Calculations on a sheet of Hf2Pt2Se3S5 (+3% biaxial strain in its plane) with DFT-PBEsol yield a directionally averaged hole effective mass (harmonic mean) of 1.274 mₑ and a mean in-plane 2D stress (positive = tensile) of 2.193 N/m.